Calculated properties

F-terminated amorphous HfO<sub>2</sub> (6.7 F nm⁻²), reaction F* + MoO2Cl2 → MoO2FCl2* (bound by one of its O in the place of that F), simulation cell cross-section 1.19 nm² | ωB97M-V//r2SCAN+rVV10 (remark: not checked against measurements; one patch of a glass that a learned potential made; the slab has a lower form) | ΔE<sub>r</sub> for forming the adsorbed products from the non-interacting reactants -0.91 eV
OH-terminated amorphous SiO<sub>2</sub> (4.1 OH nm⁻²), reaction CCTBA → Co2(CO)5(C6H10)* + CO (CCTBA = dicobalt hexacarbonyl tert-butylacetylene) at a full inhibitor layer of (dimethylamino)trimethylsilane (bound by SiMe3(NMe2) + H* → SiC3H9* + C2H7N; 2.8 per nm²), less one molecule per cell,, simulation cell cross-section 1.45 nm² | HSE06-D3(BJ)//r2SCAN+rVV10 (remark: not checked against measurements; its electronic state is in doubt; one patch of a glass that a learned potential made; the slab has a lower form) | ΔE<sub>r</sub> for forming the adsorbed products from the non-interacting reactants 0.47 eV | reaction energy from the separated reactants to the separated products 0.62 eV
bare TiN(100), reaction [C4H9S]* + SiH3(NSi2H6) → NSi2H6* + [C4H9S]SiH3 at a full inhibitor layer of butanethiol (bound by BuSH → C4H9S* + ½ H2; 5.6 per nm²), less one molecule per cell,, 1.78 nm² cell | optB88-vdW//r2SCAN+rVV10 (remark: not checked against measurements; its electronic state is in doubt; other bonds change too; the reference layer relaxed to a lower form) | ΔE<sub>r</sub> for forming the adsorbed products from the non-interacting reactants 0.32 eV